Calculated properties

Task: estimate the HSE06+D3(BJ) result for C2H5Cl (P21/c).
Answer: wavenumber of the lowest-lying optical phonon at the Brillouin zone centre (negative if imaginary) 14.81 cm⁻¹